With HSE06-D3(BJ)//r2SCAN+rVV10 with a CCSD(T) cluster correction, we obtain for the reaction O-Si(OMe)3* + H2O → O-Si(OH)(OMe)2* + MeOH (co-reactant's ligand exchange; following O-H* + Si(OMe)4 → O-Si(OMe)3* + MeOH; the grafted Si is bonded to one O of the surface) on (101)-oriented alpha-cristobalite SiO2 with a silanol number of 4.9 OH/nm2 (all single silanols) (slab area 1.63 nm² per cell) (remark: not checked against measurements) a reactant adsorption energy (negative if bound) of -0.75 eV, a reaction energy from separated reactants to separated products of 0.22 eV, a ΔE (separated reactants → adsorbed products, before desorption) of -0.39 eV and a ΔE_des (gaseous product) of 0.61 eV.